bixbyite Sc2O3, Re_Sc, substitutional site 8a, coordination number 6 with O ligands, mean bond length at the site 2.12 Å by hybrid DFT (HSE06) => luminescence band width at 300 K for capture of an electron by the defect with charge +2 0.71 eV
bulk CdF2 (Fm-3m), etch reaction CdF2(s) + HCOOH(g) → CdF(HCOO)(g) + HF(g) by ωB97M-V//r²SCAN+rVV10 (remark: only r2SCAN+rVV10 has a lab check's verdict) => overall ΔE per removed atom 2.85 eV